Formula, Space group, Method, me* [mₑ]
monoclinic ordered GeMgSe₀.₅STe₀.₅, #8, mBJ, 0.45